formula; symmetry; system; theory; remark; surface energy [J/m2]
Cu3SbSe4; I-42m; (100) surface, 8.4 Å film; DFT-r2SCAN; -; 0.61
monoclinic HfTiO₄ (010) surface; P2₁/m, No. 11; 5.5 Å film; DFT-PBE; -; 0.91
tetragonal Ba₃Ge₂ (100) surface; P4₃2₁2, No. 96; 6.2 Å film; DFT-PBEsol; -; 0.46
B20 RhGe; P213; (001) surface, 12.1 Å film; DFT-PBE; doubtful: it includes the strain energy of another functional's geometry; 1.04